Relaxed structures from a DFT study of Ti on C's site at the 90° Shockley partial in C (Fd-3m)

They can include metastable forms and reference structures, such as a clean host or a free molecule. Learned potentials proposed many of the starting structures, and made any amorphous part.

The defect in the dipole's cell (C575Ti, charge +1, net moment 1 μB), relaxed in r2SCAN:
576
Lattice="12.3639 -12.4029 0.0097 13.8274 12.4029 -0.0127 0 0 10.0687" pbc="T T T"
C 12.943 -10.57 0.011
C 14.349 -10.037 0.016
C 14.284 -8.492 0.011
C 11.374 -7.989 0.009
C 15.705 -7.96 0.008
C 6.912 -6.461 0.006
C 11.344 -6.438 0.008
C 15.688 -6.435 0.007
C 12.8 -5.924 0.008
C 12.815 -4.38 0.007
C 17.14 -4.411 0.006
C 5.399 -3.85 0.004
C 14.279 -3.875 0.005
C 18.587 -3.926 0.017
C 9.894 -3.844 0.005
C 18.615 -2.399 0.024
C 9.955 -2.29 0.007
C 14.342 -2.333 0.003
C 2.362 -1.816 0.015
C 11.47 -1.791 0.006
C 2.202 -0.249 0.032
C 11.62 -0.245 0.016
C 0.718 0.263 0.013
C 4.983 0.316 0.046
C 13.103 0.259 0.002
C 13.239 1.805 0.004
C 4.838 1.893 0.006
C 8.994 1.93 0.018
C 19.165 2.227 0.026
C 14.723 2.313 -0.001
C 10.425 2.378 0.006
C 19.244 3.815 0.019
C 10.481 3.904 0.005
C 14.803 3.859 0.002
C 11.927 4.397 0.003
C 16.288 4.365 0.002
C 20.757 4.353 0.01
C 11.95 5.93 0.003
C 16.311 5.921 0.001
C 7.636 5.95 -0.002
C 9.076 6.441 0.011
C 13.396 6.442 0.001
C 17.783 6.442 0.004
C 9.071 7.952 0.024
C 13.381 7.983 -0.002
C 17.765 8.008 -0.002
C 10.497 8.468 -0.002
C 14.82 8.505 -0.002
C 14.759 10.051 -0.003
C 20.06 -1.932 0.111
C 8.772 0.447 0.174
C 20.354 -0.443 0.383
C 7.272 0.458 0.842
C 21.892 -0.426 1.068
C 6.946 1.945 1.139
C 7.659 -3.817 1.234
C 7.671 -2.235 1.203
C 9.259 -1.742 1.249
C 18.02 -0.368 1.233
C 15.272 0.237 1.241
C 24.754 0.245 1.246
Ti 21.386 1.721 1.214
C 8.325 2.477 1.248
C 5.483 4.46 1.23
C 10.784 -10.59 1.266
C 12.198 -10.052 1.271
C 12.117 -8.504 1.269
C 16.428 -8.469 1.261
C 9.152 -8.028 1.269
C 13.55 -7.981 1.269
C 9.138 -6.45 1.265
C 13.526 -6.44 1.267
C 17.841 -6.437 1.254
C 19.283 -5.953 1.265
C 6.174 -5.942 1.27
C 10.606 -5.923 1.267
C 14.969 -5.926 1.265
C 19.286 -4.452 1.276
C 6.166 -4.35 1.26
C 10.617 -4.365 1.266
C 14.984 -4.395 1.264
C 20.717 -3.959 1.312
C 12.099 -3.86 1.267
C 16.432 -3.9 1.264
C 16.481 -2.37 1.261
C 3.13 -2.323 1.275
C 12.164 -2.315 1.268
C 17.921 -1.9 1.268
C 22.111 -1.926 1.26
C 4.59 -1.763 1.283
C 13.651 -1.81 1.263
C 13.782 -0.266 1.256
C 4.439 -0.2 1.343
C 9.511 -0.191 1.312
C 2.898 0.291 1.304
C 10.966 0.282 1.283
C 19.479 1.61 1.348
C 11.094 1.832 1.269
C 15.416 1.782 1.255
C 2.722 1.855 1.268
C 12.555 2.33 1.265
C 16.93 2.276 1.257
C 4.107 2.404 1.259
C 17.01 3.835 1.261
C 12.628 3.873 1.262
C 21.501 3.863 1.262
C 8.345 3.962 1.258
C 18.511 4.34 1.275
C 9.781 4.429 1.262
C 14.093 4.38 1.261
C 9.796 5.941 1.267
C 14.119 5.926 1.26
C 18.525 5.923 1.265
C 11.232 6.444 1.262
C 15.58 6.441 1.26
C 11.221 7.971 1.261
C 15.563 7.994 1.258
C 12.647 8.493 1.257
C 17.018 8.526 1.258
C 12.593 10.033 1.252
C 14.006 10.566 1.254
C 13.864 12.135 1.253
C 20.709 -2.458 1.35
C 19.43 0.118 1.461
C 7.369 -0.159 2.316
C 6.207 2.471 2.435
C 12.945 -10.569 2.533
C 14.35 -10.035 2.534
C 9.924 -8.523 2.53
C 14.283 -8.493 2.528
C 11.372 -7.991 2.528
C 15.704 -7.967 2.524
C 6.911 -6.464 2.533
C 11.343 -6.44 2.526
C 15.687 -6.442 2.523
C 8.391 -5.928 2.521
C 12.8 -5.925 2.526
C 17.121 -5.938 2.518
C 12.815 -4.382 2.525
C 17.13 -4.429 2.523
C 8.393 -4.343 2.511
C 18.569 -3.963 2.528
C 14.278 -3.876 2.523
C 5.43 -3.821 2.524
C 9.888 -3.838 2.525
C 18.579 -2.481 2.538
C 22.823 -2.393 2.528
C 9.938 -2.279 2.53
C 14.34 -2.335 2.522
C 5.39 -2.222 2.515
C 2.354 -1.818 2.529
C 11.464 -1.787 2.532
C 15.799 -1.841 2.518
C 7.018 -1.7 2.451
C 15.913 -0.294 2.508
C 24.067 -0.295 2.493
C 2.196 -0.248 2.538
C 11.613 -0.244 2.546
C 17.359 0.173 2.484
C 22.575 0.22 2.536
C 0.721 0.263 2.522
C 13.106 0.26 2.531
C 13.242 1.806 2.524
C 4.813 1.942 2.525
C 8.963 1.879 2.516
C 14.726 2.312 2.521
C 10.41 2.355 2.524
C 10.473 3.894 2.521
C 14.805 3.859 2.52
C 6.203 3.968 2.472
C 20.757 4.347 2.522
C 11.923 4.391 2.521
C 16.29 4.365 2.521
C 7.631 4.457 2.508
C 11.948 5.926 2.519
C 16.314 5.925 2.518
C 7.637 5.957 2.52
C 9.078 6.442 2.529
C 13.394 6.44 2.518
C 17.79 6.449 2.521
C 9.075 7.949 2.544
C 13.379 7.981 2.516
C 17.775 8.025 2.515
C 10.496 8.475 2.522
C 14.817 8.503 2.515
C 14.755 10.049 2.513
C 11.856 10.547 2.51
C 10.046 -10.072 2.555
C 19.961 -1.943 2.646
C 8.819 0.317 2.553
C 17.569 1.731 2.56
C 19.15 2.234 2.608
C 19.238 3.813 2.551
C 5.032 0.445 2.697
C 22.526 1.735 2.702
C 19.616 -0.463 2.945
C 6.521 0.453 3.376
C 18.12 -0.454 3.619
C 6.85 1.934 3.67
C 10.801 -10.583 3.802
C 12.208 -10.051 3.801
C 12.119 -8.503 3.79
C 16.427 -8.463 3.788
C 9.166 -8.009 3.787
C 13.551 -7.98 3.788
C 9.137 -6.444 3.781
C 13.526 -6.44 3.785
C 17.843 -6.437 3.774
C 6.173 -5.939 3.788
C 10.607 -5.923 3.783
C 14.968 -5.928 3.783
C 19.283 -5.947 3.787
C 6.166 -4.352 3.781
C 10.618 -4.366 3.782
C 14.984 -4.398 3.783
C 19.287 -4.445 3.796
C 20.72 -3.954 3.818
C 12.1 -3.861 3.783
C 16.429 -3.906 3.781
C 7.655 -3.817 3.769
C 16.477 -2.383 3.781
C 3.121 -2.332 3.781
C 12.167 -2.316 3.785
C 7.664 -2.232 3.751
C 17.909 -1.936 3.77
C 22.087 -1.894 3.783
C 4.558 -1.764 3.779
C 13.653 -1.81 3.782
C 9.22 -1.742 3.809
C 13.786 -0.265 3.785
C 21.949 -0.327 3.761
C 4.291 -0.193 3.84
C 15.265 0.239 3.774
C 24.761 0.249 3.764
C 2.847 0.286 3.806
C 10.916 0.288 3.818
C 11.085 1.833 3.788
C 15.41 1.786 3.788
C 2.718 1.859 3.787
C 12.553 2.328 3.782
C 16.916 2.286 3.795
C 21.608 2.3 3.819
C 4.107 2.419 3.786
C 8.29 2.396 3.758
C 17.007 3.842 3.784
C 8.327 3.926 3.767
C 12.627 3.873 3.78
C 21.529 3.851 3.783
C 18.511 4.348 3.794
C 9.772 4.411 3.778
C 14.093 4.379 3.779
C 5.486 4.456 3.751
C 9.79 5.931 3.783
C 14.119 5.925 3.777
C 18.524 5.926 3.783
C 11.231 6.437 3.777
C 15.579 6.439 3.777
C 11.221 7.964 3.776
C 15.562 7.991 3.774
C 12.647 8.492 3.774
C 17.014 8.521 3.773
C 12.594 10.035 3.77
C 14.009 10.566 3.771
C 13.873 12.135 3.765
C 20.709 -2.449 3.851
C 9.365 -0.195 3.858
C 20.122 1.714 3.859
C 20.487 0.178 3.982
C 6.429 -0.178 4.83
C 9.918 -8.522 5.048
C 14.286 -8.491 5.047
C 11.37 -7.991 5.047
C 15.706 -7.959 5.043
C 6.917 -6.463 5.046
C 11.341 -6.439 5.044
C 15.689 -6.434 5.042
C 8.393 -5.929 5.037
C 12.799 -5.924 5.043
C 17.129 -5.928 5.036
C 8.398 -4.351 5.027
C 12.816 -4.38 5.043
C 17.143 -4.41 5.041
C 14.28 -3.874 5.041
C 5.399 -3.849 5.038
C 9.893 -3.844 5.04
C 22.823 -2.421 5.035
C 5.342 -2.293 5.028
C 9.955 -2.289 5.042
C 14.345 -2.331 5.04
C 11.47 -1.791 5.041
C 15.815 -1.836 5.033
C 6.795 -1.726 4.962
C 15.977 -0.293 5.004
C 24.093 -0.287 5.017
C 17.531 0.191 4.965
C 22.64 0.189 4.996
C 13.102 0.259 5.039
C 17.676 1.736 5.014
C 13.239 1.806 5.042
C 4.839 1.893 5.04
C 14.724 2.313 5.041
C 23.827 2.332 5.044
C 10.425 2.379 5.041
C 6.21 2.451 4.967
C 19.261 3.814 5.049
C 10.481 3.904 5.039
C 14.804 3.859 5.039
C 6.199 3.957 5
C 7.63 4.446 5.023
C 11.926 4.398 5.037
C 16.29 4.365 5.04
C 20.755 4.351 5.039
C 7.636 5.949 5.032
C 11.95 5.93 5.037
C 16.312 5.922 5.037
C 9.076 6.44 5.044
C 13.396 6.442 5.035
C 17.784 6.442 5.039
C 13.381 7.983 5.033
C 17.765 8.008 5.033
C 10.499 8.464 5.032
C 14.82 8.505 5.033
C 14.758 10.051 5.033
C 11.855 10.543 5.025
C 12.948 -10.567 5.055
C 14.352 -10.036 5.054
C 18.589 -3.925 5.052
C 18.623 -2.397 5.062
C 20.067 -1.933 5.148
C 2.362 -1.816 5.05
C 2.203 -0.248 5.068
C 11.62 -0.245 5.052
C 0.72 0.264 5.052
C 4.984 0.316 5.08
C 22.375 1.761 5.066
C 8.994 1.931 5.052
C 19.248 2.23 5.069
C 9.072 7.949 5.057
C 8.772 0.448 5.208
C 20.395 -0.455 5.442
C 7.272 0.458 5.877
C 21.895 -0.449 6.127
C 7.671 -2.234 6.238
C 6.946 1.945 6.173
C 10.766 -10.586 6.301
C 12.193 -10.05 6.305
C 12.117 -8.503 6.303
C 16.43 -8.468 6.295
C 9.152 -8.026 6.303
C 13.551 -7.98 6.303
C 9.129 -6.45 6.299
C 13.527 -6.439 6.301
C 17.841 -6.438 6.289
C 19.283 -5.954 6.299
C 6.177 -5.94 6.304
C 10.603 -5.926 6.302
C 14.971 -5.924 6.3
C 19.287 -4.455 6.31
C 10.615 -4.366 6.301
C 14.988 -4.391 6.299
C 6.167 -4.349 6.294
C 20.717 -3.966 6.347
C 12.099 -3.861 6.301
C 16.439 -3.893 6.298
C 7.659 -3.816 6.268
C 16.496 -2.357 6.295
C 3.131 -2.323 6.309
C 12.164 -2.315 6.302
C 17.946 -1.881 6.302
C 22.112 -1.945 6.294
C 4.59 -1.762 6.317
C 13.653 -1.809 6.297
C 9.258 -1.741 6.284
C 13.786 -0.265 6.29
C 18.084 -0.321 6.265
C 9.511 -0.19 6.346
C 15.281 0.239 6.275
C 24.749 0.245 6.281
C 2.901 0.291 6.338
C 10.966 0.282 6.318
C 11.093 1.833 6.303
C 15.432 1.783 6.289
C 2.728 1.855 6.302
C 21.539 2.223 6.302
C 12.553 2.33 6.3
C 16.964 2.276 6.291
C 4.11 2.404 6.293
C 8.325 2.476 6.283
C 17.022 3.834 6.295
C 21.494 3.82 6.295
C 12.628 3.873 6.297
C 8.344 3.962 6.292
C 18.522 4.337 6.308
C 9.781 4.428 6.297
C 14.093 4.381 6.296
C 5.484 4.46 6.265
C 9.796 5.939 6.301
C 14.119 5.926 6.294
C 18.529 5.922 6.299
C 11.233 6.442 6.296
C 15.58 6.441 6.294
C 11.221 7.967 6.295
C 15.563 7.994 6.292
C 12.647 8.493 6.291
C 17.019 8.526 6.293
C 12.591 10.033 6.285
C 14.004 10.566 6.288
C 13.863 12.136 6.288
C 20.713 -2.471 6.383
C 4.441 -0.2 6.377
C 19.893 1.695 6.37
C 19.54 0.158 6.498
C 7.369 -0.159 7.351
C 8.393 -4.341 7.546
C 5.39 -2.221 7.549
C 15.807 -1.835 7.55
C 7.018 -1.7 7.485
C 15.93 -0.287 7.535
C 24.046 -0.296 7.513
C 17.389 0.186 7.506
C 22.49 0.195 7.463
C 22.348 1.756 7.505
C 14.729 2.312 7.549
C 23.821 2.322 7.534
C 6.208 2.471 7.47
C 6.203 3.967 7.507
C 7.631 4.456 7.543
C 13.379 7.98 7.549
C 17.776 8.024 7.549
C 14.818 8.503 7.549
C 14.755 10.048 7.546
C 11.851 10.545 7.54
C 12.952 -10.568 7.557
C 14.354 -10.034 7.563
C 9.915 -8.527 7.557
C 14.286 -8.492 7.561
C 11.369 -7.994 7.559
C 15.706 -7.966 7.558
C 6.916 -6.464 7.562
C 11.341 -6.441 7.559
C 15.688 -6.441 7.557
C 8.391 -5.925 7.555
C 12.799 -5.926 7.559
C 17.123 -5.937 7.551
C 12.816 -4.381 7.558
C 17.133 -4.427 7.556
C 18.571 -3.962 7.561
C 14.28 -3.874 7.557
C 5.431 -3.82 7.557
C 9.888 -3.838 7.56
C 18.586 -2.478 7.569
C 22.823 -2.407 7.557
C 9.938 -2.279 7.564
C 14.344 -2.332 7.554
C 2.354 -1.818 7.562
C 11.464 -1.787 7.565
C 2.197 -0.248 7.571
C 11.614 -0.244 7.58
C 0.725 0.263 7.553
C 8.819 0.317 7.587
C 13.107 0.26 7.563
C 17.638 1.735 7.57
C 13.243 1.806 7.556
C 4.814 1.942 7.56
C 8.963 1.879 7.551
C 19.242 2.236 7.617
C 10.41 2.355 7.559
C 19.257 3.814 7.588
C 10.472 3.894 7.556
C 14.807 3.859 7.552
C 20.756 4.348 7.56
C 11.923 4.391 7.555
C 16.294 4.365 7.552
C 11.948 5.926 7.554
C 16.315 5.925 7.551
C 7.636 5.956 7.554
C 9.078 6.44 7.565
C 13.394 6.439 7.552
C 17.791 6.448 7.554
C 9.074 7.945 7.578
C 10.497 8.468 7.558
C 19.967 -1.945 7.677
C 5.033 0.445 7.732
C 19.636 -0.46 7.966
C 6.521 0.453 8.41
C 18.124 -0.452 8.644
C 6.85 1.933 8.705
C 10.809 -10.586 8.789
C 12.212 -10.051 8.805
C 12.12 -8.504 8.816
C 16.427 -8.464 8.822
C 9.167 -8.008 8.819
C 13.552 -7.98 8.819
C 9.138 -6.443 8.815
C 13.526 -6.44 8.818
C 17.843 -6.438 8.808
C 6.174 -5.938 8.819
C 10.607 -5.922 8.817
C 14.969 -5.928 8.816
C 19.283 -5.948 8.821
C 6.166 -4.351 8.812
C 10.618 -4.366 8.816
C 14.984 -4.398 8.816
C 19.287 -4.445 8.83
C 12.101 -3.861 8.817
C 16.43 -3.905 8.814
C 7.655 -3.817 8.804
C 16.478 -2.381 8.812
C 3.121 -2.332 8.815
C 12.168 -2.316 8.817
C 7.664 -2.232 8.786
C 17.911 -1.934 8.799
C 22.085 -1.899 8.806
C 4.558 -1.764 8.813
C 13.654 -1.81 8.813
C 9.22 -1.742 8.843
C 13.787 -0.264 8.815
C 21.94 -0.335 8.752
C 15.268 0.239 8.799
C 24.759 0.244 8.778
C 2.848 0.285 8.84
C 11.085 1.833 8.822
C 15.413 1.785 8.807
C 2.718 1.858 8.819
C 12.553 2.328 8.814
C 16.922 2.284 8.8
C 21.613 2.302 8.795
C 4.107 2.419 8.82
C 8.29 2.396 8.793
C 17.009 3.841 8.812
C 8.327 3.925 8.801
C 12.628 3.872 8.813
C 21.532 3.854 8.812
C 18.511 4.347 8.826
C 9.772 4.41 8.813
C 14.093 4.379 8.811
C 5.486 4.456 8.786
C 9.79 5.931 8.818
C 14.119 5.925 8.81
C 18.524 5.926 8.816
C 11.231 6.436 8.813
C 15.58 6.439 8.81
C 11.221 7.963 8.811
C 15.562 7.991 8.807
C 12.647 8.491 8.807
C 17.014 8.521 8.807
C 12.594 10.033 8.8
C 14.009 10.565 8.802
C 13.873 12.133 8.79
C 20.719 -3.956 8.853
C 20.708 -2.451 8.883
C 4.291 -0.193 8.874
C 9.365 -0.195 8.892
C 10.916 0.288 8.852
C 20.124 1.716 8.893
C 20.485 0.176 9.005
C 22.579 1.725 9.841
C 6.429 -0.178 9.864
C 10.065 -10.066 10.043
C 6.795 -1.726 9.997
C 15.964 -0.299 10.033
C 24.111 -0.301 10.038
C 17.503 0.179 9.993
C 22.679 0.181 9.953
C 17.616 1.729 10.027
C 6.209 2.451 10.002
C 6.199 3.957 10.035
C 9.928 -8.52 10.074
C 8.394 -5.93 10.072
C 17.128 -5.929 10.069
C 8.398 -4.352 10.062
C 22.823 -2.412 10.066
C 5.342 -2.294 10.062
C 15.809 -1.84 10.064
C 7.63 4.447 10.058
C 11.861 10.54 10.056
